{"formula": "NaSr₃Si₄", "sg": "Pmm2", "xc": "r²SCAN", "bulk modulus [GPa]": 44}
{"formula": "Sr₄PbTe₅", "sg": "R3̄m", "xc": "r2SCAN+rVV10", "bulk modulus [GPa]": 38}
{"formula": "Na₂PdH₆", "sg": "Fm3̄m", "xc": "r2SCAN+rVV10", "bulk modulus [GPa]": 26}
{"formula": "TiTa₂", "sg": "P3̄m1", "xc": "r2SCAN+D4", "bulk modulus [GPa]": 166}